Simulation summary

V<sub>4</sub>Cr<sub>2</sub>Al<sub>3</sub>C<sub>3</sub> (space group C2/c)
functional: r²SCAN
formation energy: -0.4 eV/atom